Co₂HfAl (Fm-3m); r2SCAN; shear modulus 109 GPa; Young's modulus 267 GPa
MgGa₅O₈ (F-43m); r2SCAN; heat of formation -2.08 eV/atom
Cu2CdGeTe4 (I-42m); HSE06; calculated band-gap energy 0.68 eV
scheelite-type BaWO4 (I41/a); QSGW; calculated band-gap energy 8.52 eV
Mg₉In (0001) surface (P-6m2), slab: large; BEEF-vdW, on RPBE's structures; BEEF-vdW chlorine adsorption energy E_ads -1.87 eV
PrSn₃ (Pm-3m); LDA; shear modulus 25 GPa; Young's modulus 67 GPa
KAu₃Sn₃ (001) surface (Pmmn); the study of adsorption in HSE06+D4 (starting from r2SCAN's structures); adsorption energy of hydrogen from HSE06 with the D4 dispersion correction -0.12 eV
AuBe₂ (Fd-3m); r2SCAN+rVV10; heat of formation -0.12 eV/atom
Hf₂S (001) surface (C2/m); r2SCAN (remark: on (001), with the saddle 0.48 eV below the gas); r2SCAN H₂O(g) dissociative chemisorption barrier 0.00 eV
CaTiMo(AsO4)3 (R3c); r2SCAN+U; site magnetic moment (max.) 1.66 μ_B; saturation magnetic polarisation Js 0.00 T; energy by which FM order is favored over the best competing order -5 meV per magnetic atom
Ta₂ReB₂ (P4/mbm); r2SCAN; incompressibility 321 GPa
SrCoGa₄ (Pmma); r2SCAN; mean energy for a set of vacant lattice sites 1.13 eV
CaF2-type CoSi₂; r2SCAN+rVV10; shear modulus 81 GPa; Young's modulus 214 GPa; vs lab value: Young's modulus = 160 GPa
TaVNi (111) surface (Amm2), without spin polarization; r2SCAN; surface formation energy 2.96 J m⁻²
Y₂₇PN₂₆ (Fm-3m); Slack's formula on r2SCAN's elastic constants; phonon thermal conductivity at T = 300 K (Slack model) 13.9 W/(m K)
BaAgIn₃ (I4mm); r2SCAN; total magnetic moment per atom 0.00 μ_B/atom